Task: estimate the HSE result for a neutral In vacancy in Fe6ZnInN2 (space group Fm-3m) (40-atom cell, from the pure elements) (remark: doubtful: it includes the strain energy of another functional's geometry).
Answer: formation energy 0.69 eV

Q: What does r²SCAN+D3(BJ) give for the neutral v_Ti defect in natisite-type Na2TiGeO5 (36-atom cell, from the pure elements) (remark: doubtful: the cell isn't fully relaxed)?
A: The formation energy is 16.80 eV.

Task: estimate the HSE result for a neutral N vacancy (site 6 of 6) in Sc3In2AlN6 (space group Pm) (48-atom cell, from the pure elements) (remark: doubtful: it includes the strain energy of another functional's geometry).
Answer: formation energy 2.39 eV

Task: estimate the LDA result for a neutral Al-on-Ga antisite in a sheet of GaAlSe3 (60-atom cell, from the pure elements) (remark: doubtful: it includes the strain energy of another functional's geometry).
Answer: formation energy -0.67 eV

Q: What does LDA give for the neutral v_O defect (site 3 of 4) in SnGe3O8 (space group P2/m) (48-atom cell, from the pure elements) (remark: doubtful: it includes the strain energy of another functional's geometry)?
A: The formation energy is 5.15 eV.

Q: What does rev-vdW-DF2 give for the neutral v_Mo defect in ZrTiMoPd (space group F-43m) (32-atom cell, from the pure elements) (remark: doubtful: it includes the strain energy of another functional's geometry)?
A: The formation energy is 1.10 eV.

Task: estimate the r²SCAN+rVV10 result for a neutral Li vacancy in Li2FeBr4 (space group Cmmm) (28-atom cell, from the pure elements).
Answer: formation energy 2.59 eV

Q: What does GGA-PBEsol give for the neutral Se_S defect (site 1 of 3) in Pb2SSe (space group Pm) (24-atom cell, from the pure elements)?
A: The formation energy is 0.02 eV.

Task: estimate the GGA-PBEsol result for a neutral Bi-on-Y antisite (site 1 of 2) in Y8Sn5Bi (space group I-4) (28-atom cell, from the pure elements).
Answer: formation energy 1.67 eV

Q: What does PET-OMAD-S (machine-learned potential) give for the neutral Ta_i defect in Ti3Ta4NbC4 (space group P3m1) (48-atom cell, from the pure elements)?
A: The formation energy is 4.29 eV.

Task: estimate the MACE-MPA-0 (machine-learned potential) result for the neutral v_Ti defect (next to 4 S and 2 Se) in a sheet of Hf3Ti2S4Se6 (30-atom cell, from the pure elements) (remark: doubtful: the cell, or its vacuum, may be too small for this result).
Answer: formation energy 5.17 eV

Task: estimate the r²SCAN+SOC result for the neutral v_Ru defect (next to 4 Al and 4 Ti) in Ti2TaRu6Al3 (space group P-3m1) (36-atom cell, from the pure elements).
Answer: formation energy 2.58 eV